Computed values

the study of a defect (r2SCAN, against HSE06's band edges) predicts that H vacancy in CaH(BH4) in Pmn21 has a ΔHf of the defect at EF = E_VBM + Eg/2 in its most favorable growth limit of 1.42 eV. the study of a defect (r2SCAN+rVV10, against HSE06's band edges) gives a Cl vacancy in rocksalt sodium chloride a ΔHf of the defect at EF = E_VBM + Eg/2 in its most favorable growth limit of -0.78 eV.